Computed values

| Formula | Symmetry | System | Method | Remark | Electron affinity χ [eV] | measured |
|---|---|---|---|---|---|---|
| Be4CdTe5 | I-4m2 | (100) surface, 6.1 Å film | HISS+SOC | - | 3.9 | - |
| HfSn4S9Se | - | neutral S vacancy (site 2 of 9) in a sheet, 30-atom cell | PBEsol | - | 5.2 | - |
| Ga2AsBi(110) slab | I-42d | film 14.9 angstroms in thickness | HSE12s+SOC | - | 3.9 | - |
| CoSeBr | C2/m | nanosheet, 4 monolayers | HSE06 | - | 4.4 | - |
| Mg2SeI2 | - | S at the Se position in a sheet, sublattice concentration 1/7 | N12-SX | - | 3.0 | - |
| Ge2STe(11-20) slab | R3m | film 8.0 angstroms in thickness | PBEsol | - | 4.1 | - |
| TlFeBr4 | Pnna | (001) surface, 15.2 Å film | r²SCAN | not the ground state | 5.5 | - |
| InSbSeTe2 | R-3m | nanosheet, 2 monolayers | PBEsol+D3 | - | 4.4 | - |
| alpha-Na2UO4(100) slab | - | film 5.7 angstroms in thickness | HISS+SOC | - | 2.2 | - |
| BiSbSe3 | - | nanosheet | PBEsol | doubtful | 5.0 | - |
| ZnPS3 | P-1 | nanosheet, layer count 1 | TM | - | 3.1 | - |
| Rb2Cu2ZrS4 | C2/m | (010) surface, 3.8 Å film | HSE06 | - | 1.6 | - |
| InP(100) slab | P42/mnm | film 7.2 angstroms in thickness | HSE12s | - | 3.7 | InP (F-43m): electron affinity 4.3 eV ((100) face, cleaned and annealed surface, UV photoemission) |
| MgCdS2(010) slab | Cm | film 4.1 angstroms in thickness | PBEsol | - | 3.6 | - |
| LiMgInO3(010) slab | Imm2 | film 10.7 angstroms in thickness | PBEsol | - | 3.2 | - |
| Tl2PtCl5Br(100) slab | I4mm | film 13.8 angstroms in thickness | r2SCAN+rVV10 | - | 5.6 | - |